CrAsS₃ [C2/m], element: Cr
functional: r2SCAN+U+V
mean U by linear response in r2SCAN: 6.07 eV
mean V to the ligands by linear response in r2SCAN: 0.57 eV

Li2MoBr6 [R-3], element: Mo
functional: r2SCAN+U+V
mean U by linear response in r2SCAN: 3.15 eV
mean V to the ligands by linear response in r2SCAN: 0.05 eV